DFT results

HfI4 adsorbed on a full inhibitor layer of butylphosphonic acid (bound by BuPO3H2 + OH* → PC4H10O3* + H2O; 3.4 per nm²) on amorphous SiO2 with 4.1 OH per 100 Å² of surface (1.45 nm² slab cell, gas phase at 10 Pa) was studied in transition-state theory on r2SCAN+rVV10 (remark: not checked against measurements; one patch of a glass that a learned potential made; the slab has a lower form; with estimated vibrations), where its log10(equilibrium coverage) of the molecularly adsorbed species at 250 °C, as a fraction of sites and with reactions neglected equals 0.0.
Within transition-state theory on r2SCAN+rVV10, bis(ethylcyclopentadienyl)ruthenium adsorbed on a full inhibitor layer of isopropanol (bound by iPrOH → C3H7O* + ½ H2; 3.8 per nm²) on clean (0001) surface of ruthenium (1.57 nm² slab cell, gas phase at 10 Pa) (remark: not checked against measurements; with estimated vibrations) is found to have a log10(equilibrium coverage) of the molecularly adsorbed species at 250 °C, as a fraction of sites and with reactions neglected of -9.0.